Compound & Space group & System & Functional & Remark & Result & experimental value \\
\hline
LaIr2Si2 & I4/mmm & (100) surface, 4.1 Å film & PBEsol & - & electron work function 4.15 eV & - \\
GeCSi14 & Pm & - & PBE & - & average volume per atom 19.2 Å³ per atom & - \\
ZnCdMgTe3 & P3m1 & Te-site Bi (next to 4 Cd), 1/18 substitution & PBEsol & doubtful: the moment doesn't fit the electron count, so bands are partly filled on this k-mesh & total spin magnetic moment of the cell 0.556 μB; maximum atom-resolved spin moment 0.089 μB & - \\
copper monoiodide & P4/nmm & two-dimensional (2D) nanosheet, number of layers: 2 & GLLB-SC & - & hole effective mass mh* harmonically averaged over directions 0.548 m_e & - \\
TiHfC2 & R-3m & (11-20) face, 4.7-Å-thick slab & LDA & - & electronic density of states near the Fermi level (within about 0.2 eV) 0.463 states/eV per atom & - \\
GaInSc2O6 & R3 & Ga-site Sn, 1/4 substitution & PBE & - & cell length a 5.383 Å; c 14.43 Å; average distance from the dopant site to its 6 nearest neighbors 2.134 Å; volumetric strain based on volume per atom 2.397 % & - \\
luzonite-type GaIn3As4 & P-43m & - & r2SCAN+D3(BJ) & doubtful: it includes the strain energy of another functional's geometry & formation energy -0.37 eV per atom & - \\
ZnNa2 & I4/mcm & (101) face, 4.5-Å-thick slab & PBE+D3(BJ) & - & electronic density of states near the Fermi level (within about 0.2 eV) 0.440 states/eV per atom & - \\
Au2Ag & Immm & (010) face, 8.2-Å-thick slab & PBEsol & - & electron work function 4.88 eV & - \\
K5Cl3Br2 & C2/m & - & r²SCAN & - & formation energy -2.16 eV per atom & - \\
Y2O3 & R-3c & (0001) surface, 10.0 Å film & HSE06@PBE & - & calculated Eg^dir 3.972 eV & bulk Y2O3 (Ia-3): band gap 5.6 eV (approximate value) \\
LiOH & - & neutral H vacancy in a sheet, 24-atom cell & HSE06@PBE & doubtful & CBM depth below vacuum 3.32 eV & - \\
NbTaAsP & Imm2 & - & PBE & - & cell length a 3.375 Å; b-axis length 3.433 Å; c 11.58 Å & - \\
ZrTiN2 & P-6m2 & neutral O interstitial, 36-atom cell, from the pure elements & PBEsol & - & defect formation energy 0.14 eV & - \\
Na3Cl2I & P-3m1 & I-site Se, 1/4 substitution & PBE & doubtful: the moment doesn't fit the electron count, so bands are partly filled on this k-mesh & total spin magnetic moment of the cell 0.778 μB; maximum atom-resolved spin moment 0.250 μB & - \\
NiPd5 & P-3m1 & - & MEAM (force field) & - & lowest ω_opt(Γ) (< 0 if imaginary) 48.76 cm^-1 & - \\